Calculated properties

Calculations on gallium phosphate (space group No. 82) with r2SCAN (remark: doubtful) yield an orientationally averaged effective hole mass (harmonic average) of 4.597 m_e. Calculations on strontium lanthanum gallate (space group No. 107) (under biaxial strain of +0.75% in the (110) plane) with vdW-DF-cx (remark: doubtful) yield an orientationally averaged effective hole mass (harmonic average) of 2.371 m_e. Calculations on ordered Mg$_{0.25}$Zn$_{0.75}$O (space group No. 9) (under biaxial strain of -1% in the (001) plane) with PBEsol yield an orientationally averaged effective hole mass (harmonic average) of 0.681 m_e, a strain energy per atom of 1.391 meV/atom and a mean in-plane stress (negative in compression) of -1.745 GPa. Calculations on InGaAlN3 (space group P3m1) (-2.25% biaxial strain in the (0001) plane) with PBE (remark: doubtful) yield an orientationally averaged effective hole mass (harmonic average) of 0.389 m_e.